First-principles data

Crystal  Symmetry  observed  Theory  Remark  Result
Sr3Fe2O5  Cmmm  -  r²SCAN+U  -  ρ_calc 5.32 g/cc; decomposition energy ΔEd (compound minus competing phases) 88 meV per atom
ZnCrS2  Pm  -  DFT-r2SCAN  the magnetic order is undecided  net magnetization 1.00 μB/atom
Ba3Fe2TeO9  P-3m1  -  r²SCAN+U  -  formation enthalpy -2.33 eV atom⁻¹
Y2Se3S  Pc  -  DFT-r2SCAN  -  theoretical energy band gap 0.70 eV
FeAu3Cl6  P312  -  r²SCAN+U+rVV10  -  formation enthalpy -0.55 eV atom⁻¹
CrRuCl6  C2  -  r²SCAN+U+rVV10  -  ρ_calc 3.42 g/cc; decomposition energy ΔEd (compound minus competing phases) 8 meV per atom
Rb2CdSiTe4  I-42m  -  DFT-HSE06  -  theoretical minimum direct band gap 2.02 eV
Ba2OClF  Cmme  -  r²SCAN+rVV10  -  formation enthalpy -3.31 eV atom⁻¹
NiF3 (nickel(III) fluoride)  R-3  -  DFT-HSE06  -  theoretical minimum direct band gap 3.00 eV; ρ_calc 4.29 g/cc
CuTe2Cl  P21  CuTe2Cl (P21/c): optical gap = 1.2 eV (single crystal, 298 K, spectral reflectance)  DFT-HSE06  -  theoretical energy band gap 1.68 eV
C2ONBr  P-1  -  r²SCAN+rVV10  -  V/N 18.3 Å³ per atom
BaBeHBr3  P21/c  -  HSE06+D3  -  formation enthalpy -1.43 eV atom⁻¹